crystal, system, method, remark, result
"Ru(0001), with a quarter layer of O in hcp hollows (2×2)", "Cl atom (bonded to Mo, and to Ru of the surface; one of 2 alike) of intact adsorbed MoCl5, coverage 0.99 per nm²", r²SCAN+rVV10, "at best metastable, as a reacted form is lower", d(Cl–Mo) 2.48 Å; Cl–Ru bond length to the surface 2.43 Å; height relative to the topmost heavy atom of the surface before adsorption 1.2 Å
removal of one hydrogen atom from an isolated AlH2 molecule to leave AlH, -, CCSD(T)//ωB97X-D3(BJ), not checked against measurements, BDE(0 K) 2.03 eV